Computed values

According to r2SCAN, SbAsO4 (P21/c) has a total magnetic moment per atom of 0.00 μB/atom.